First-principles data

Task: estimate the r2SCAN+rVV10 result for the etch step (*O)3SiF + CH3F(g) → (*O)2SiF2 + *OCH3 (CH3F breaking the Si-O back bond) on α-cristobalite SiO2(101) with 4.9 F per nm² (1.63 nm² cell) (remark: charges from the smooth valence density).
Answer: partial charge (Bader) on the reacting silicon at the transition state 3.28 e, partial charge (Bader) on the reacting oxygen at the transition state -1.50 e, partial charge (Bader) on the reacting carbon at the transition state 0.07 e and partial charge (Bader) on the reacting fluorine at the transition state -0.75 e